Calculated properties

LaAlTeSe in Pm, under uniaxial strain of -0.75% in the [010] direction by DFT-r2SCAN => E_strained − E_unstrained 0.355 meV per atom, σ (uniaxial, tension positive) -0.534 GPa
Ta₃CrAl₂C₂ (tantalum chromium aluminum carbide) in P3m1, biaxially strained by +2% in the (0001) plane by SevenNet-l3i5 (machine-learned potential) => E_strained − E_unstrained 10.01 meV per atom, average in-plane stress (tensile positive) 5.649 GPa
In6S7 in P21/m, -0.75% biaxial strain in the (010) plane by DFT-PBEsol => E_strained − E_unstrained 0.782 meV per atom, average in-plane stress (tensile positive) -0.639 GPa
GeSi₅ in C222, biaxially strained by +1.5% in the (001) plane by DFT-PBEsol => E_strained − E_unstrained 4.493 meV per atom, average in-plane stress (tensile positive) 2.331 GPa
ZrPtS₄ (zirconium platinum sulfide) in P2/m, under uniaxial strain of +0.5% in the [001] direction by rVV10 => E_strained − E_unstrained 0.131 meV per atom, σ (uniaxial, tension positive) 0.403 GPa
ε-Ti₂N in P4₂/mnm, biaxially strained by -1.2% in the (110) plane by GFN1-xTB (tight binding) => E_strained − E_unstrained 1.989 meV per atom, average in-plane stress (tensile positive) -2.306 GPa
Y₄GeBiSe₂ in Imma, -3% biaxial (001) strain at constant perpendicular cell length by PET-MAD-S 1.6 (machine-learned potential) => E_strained − E_unstrained 27.67 meV per atom, average in-plane stress (tensile positive) -6.151 GPa
CdIn₂SiO₆ in R3, under uniaxial strain of +3% in the [0001] direction by PET-OMAD-S (machine-learned potential) => E_strained − E_unstrained 6.362 meV per atom, σ (uniaxial, tension positive) 5.998 GPa
Hg2Zn5S5Se2 in R3m, +1.6% biaxial strain in the (0001) plane, other dimensions held by MACE-MPA-0 (machine-learned potential) => E_strained − E_unstrained 4.723 meV per atom, average in-plane stress (tensile positive) 1.974 GPa
CuFeS₂ (copper iron sulfide) in I4̄, under uniaxial strain of +3% in the [001] direction by SevenNet-0 (machine-learned potential) => E_strained − E_unstrained 1.487 meV per atom, σ (uniaxial, tension positive) 0.915 GPa
GaAl₂PAs₂ in Imm2, biaxially strained by -3% in the (100) plane by GFN1-xTB (tight binding) => E_strained − E_unstrained 15.97 meV per atom, average in-plane stress (tensile positive) -3.886 GPa
PdSn₃ intermetallic in Pmmn, biaxially strained by -1% in the (001) plane by MACE-MPA-0 (machine-learned potential) => E_strained − E_unstrained 0.935 meV per atom, average in-plane stress (tensile positive) -0.635 GPa
Ge2Sn4Se5Te in P3m1, +4.5% shear strain between [1-100] and [11-20] by DFT-PBEsol => E_strained − E_unstrained 5.270 meV per atom, shear stress component 1.371 GPa
Pt3Ir2Co5 in P3m1, +2.25% biaxial strain in the (0001) plane by DFT-r2SCAN (remark: doubtful) => E_strained − E_unstrained 17.30 meV per atom
Ge₇Si in P4̄m2, -2.4% biaxial (001) strain at constant perpendicular cell length by Tersoff (force field) => E_strained − E_unstrained 15.83 meV per atom, average in-plane stress (tensile positive) -4.998 GPa
TiMo₂S₆ (titanium molybdenum sulfide) in Cm, biaxially strained by -1% in the (100) plane by r²SCAN+D3(BJ) => E_strained − E_unstrained 1.700 meV per atom, average in-plane stress (tensile positive) -1.427 GPa
Au₂ZnSiSe₄ in Pmn2₁, uniaxial strain ∥ [001]: -3%, transverse dimensions constant by MACE-MPA-0+D3(BJ) (machine-learned potential) => E_strained − E_unstrained 4.882 meV per atom, σ (uniaxial, tension positive) -2.412 GPa
Zr2CoSi2 in C2/m, -0.75% uniaxial strain along [001] by SevenNet-0 (machine-learned potential) => E_strained − E_unstrained 0.391 meV per atom, σ (uniaxial, tension positive) -1.046 GPa
kyanite (Al₂SiO₅) in P1̄, uniaxial strain ∥ [010]: +3%, transverse dimensions constant by rigid-ion Morse (force field) => E_strained − E_unstrained 9.287 meV per atom, σ (uniaxial, tension positive) 10.63 GPa
Ta₂Co intermetallic in I4/mcm, under uniaxial strain of -0.8% in the [001] direction by EAM (force field) => E_strained − E_unstrained 0.392 meV per atom, σ (uniaxial, tension positive) -0.988 GPa
Fe5Pt4Ni in Pmmm, +1.2% biaxial strain in the (001) plane by MACE-MPA-0 (machine-learned potential) => E_strained − E_unstrained 4.070 meV per atom, average in-plane stress (tensile positive) 3.975 GPa
Ba₂Zn₇Cd intermetallic in P4̄m2, under uniaxial strain of +2% in the [110] direction by SevenNet-0 (machine-learned potential) => E_strained − E_unstrained 0.459 meV per atom, σ (uniaxial, tension positive) 0.318 GPa
PtTe₂ (platinum telluride) in P3̄m1, biaxially strained by -1% in the (0001) plane by PET-OMat-S (machine-learned potential) => E_strained − E_unstrained 2.266 meV per atom, average in-plane stress (tensile positive) -1.381 GPa
ZrSPo in Pnma, under uniaxial strain of +1% in the [100] direction by vdW-DF2 => E_strained − E_unstrained 0.561 meV per atom, σ (uniaxial, tension positive) 0.644 GPa
Cd₂SeTe in P3m1, biaxially strained by +2% in the (112̄0) plane by PET-OMAD-S (machine-learned potential) => E_strained − E_unstrained 4.985 meV per atom, average in-plane stress (tensile positive) 1.300 GPa
LiLuNiPb in F-43m, +0.5% biaxial strain in the (001) plane by MS2 => E_strained − E_unstrained 0.265 meV per atom, average in-plane stress (tensile positive) 0.817 GPa
BaAg2GeSe3S in Cm, +1.5% biaxial strain in the (010) plane, other dimensions held by PET-MAD-S 1.6 (machine-learned potential) => E_strained − E_unstrained 3.311 meV per atom, average in-plane stress (tensile positive) 1.307 GPa
Ga₂IBr in C2/m, biaxially strained by -0.8% in the (001) plane by PET-MAD-S 1.6+D3(BJ) (machine-learned potential) => E_strained − E_unstrained 0.691 meV per atom, average in-plane stress (tensile positive) -0.414 GPa
AuCl3 in P21/c, +1% biaxial strain in the (001) plane by r²SCAN+D3(BJ) => E_strained − E_unstrained 0.103 meV per atom, average in-plane stress (tensile positive) 0.148 GPa
BaNiF₆ (barium nickel fluoride) in R3̄m, biaxially strained by +1.5% in the (0001) plane by SevenNet-l3i5 (machine-learned potential) => E_strained − E_unstrained 1.724 meV per atom, average in-plane stress (tensile positive) 1.241 GPa
In₂Ga₃P₄As in Cm, under uniaxial strain of +1% in the [100] direction by DFT-PBEsol => E_strained − E_unstrained 0.817 meV per atom, σ (uniaxial, tension positive) 1.225 GPa
YScN₂ (yttrium scandium nitride) in C2, biaxially strained by +1% in the (010) plane by DFT-PBEsol => E_strained − E_unstrained 3.105 meV per atom, average in-plane stress (tensile positive) 4.019 GPa